Simulation summary

MnCoGeSi (P21), +2% biaxial strain in the (001) plane by PBEsol => V/N 12 Å³ per atom